* CoSi2 (space group Fm-3m), random distribution of Si on the Co sublattice, 5.8 defects per 100 lattice sites, i.e. 17% of the Co sublattice: PBEsol shortest distance from Co to the nearest Co 3.72 Å, shortest distance from Co to the nearest Si 2.20 Å, shortest distance from Si to the nearest Si 2.39 Å